Calculated properties

1. Ge2Se2SnTe (space group P3m1, trigonal), Ga_Ge (site 2 of 4), sublattice concentration 1/12: DFT (LDA) substitution energy -0.1 eV
2. Ba2Ga3Pt4Sb (space group C222, orthorhombic), Zn_Pt (site 1 of 3), sublattice concentration 1/12: PET-OMAD-S (machine-learned potential) substitution energy 1.0 eV
3. As2In4NP (space group P-42m, tetragonal), Si_As, sublattice concentration 1/8: PET-OMat-S (machine-learned potential) substitution energy 1.4 eV
4. ordered CdS0.75Te0.25 (space group R3m, rhombohedral), As_S (site 2 of 3), sublattice concentration 1/12: DFT-r2SCAN substitution energy 2.0 eV